{"formula": "tetragonal Bi4AgPd3Sr2", "sg": "No. 115", "case": "neutral native silver interstitial (Ag_{i}), 30-atom cell, from the pure elements", "xc": "BEEF-vdW", "remark": "doubtful: it includes the strain energy of another functional's geometry", "defect formation enthalpy ΔHf [eV]": 1.14}